Calculated properties

Calculations on a Zn atom (bonded to 4 O; 3.59 Å from the defect) at an O vacancy (charge 0; the missing O was bonded to 3 In and 1 Ga; nearest metals In at 1.9 Å, In at 2.0 Å, In at 2.5 Å, Ga at 2.5 Å and Ga at 2.9 Å) in InGaZnO4 in the amorphous state with HSE06 on r²SCAN geometries (remark: such values missed their lab check; a learned potential made the glass) yield a C_Q(⁶⁷Zn) of 23.9 MHz.